DFT results

At the rev-vdW-DF2 level, an adatom of Mo on free-standing monolayer MoS2 (2H) under 2% biaxial compression shows a favored charge state with the Fermi energy at the gap centre of 1 e.
According to r²SCAN+rVV10, free-standing 2H-WSe2 monolayer with Mn at the Se site has a favored charge state with the Fermi energy at the gap centre of 0.00 e.